Computed values

formula  space group  system  theory  remark  principal ¹⁰³Rh hyperfine value (smallest in size) [MHz]  principal ¹⁰³Rh hyperfine value (middle in size) [MHz]  principal ¹⁰³Rh hyperfine value (largest in size) [MHz]  core-polarization part of the isotropic ¹⁰³Rh hyperfine coupling [MHz]
InGaZnO4  P2/m  Rh on Ga's site, Ga and Zn ordered in rows, charge -1, spin 1/2, about Cs symmetry, nucleus: Rh with 5 O at 2.07 to 2.25 Å, part of the defect and with the most spin  hybrid DFT (HSE06)  transition-metal guests' couplings missed their lab check; the orbital term is left out, and may be large  10.2  -37.1  47.7  13.7